crystal, space group, theory, B0 [GPa], observed
TaPtGe, P21/m, r2SCAN meta-GGA, 194, -
rocksalt strontium oxide, Fm-3m, AFQMC, 99, "bulk modulus = 89.28 GPa (298 K, isothermal)"
HfTaNi6, P-6m2, PET-OMat-S (machine-learned potential), 206, -
PtAgCu2, Cmmm, PET-OMat-S (machine-learned potential), 152, -
TaTiN2, P31m, DFT (PBEsol), 282, -
RhCu, Pm-3m, DFT (PBEsol), 219, -
FrKBrCl, P2/m, PET-MAD-S 1.6 (machine-learned potential), 14, -
ordered Cs0.5Na0.5ZnP, P4mm, DFT (PBEsol), 25, -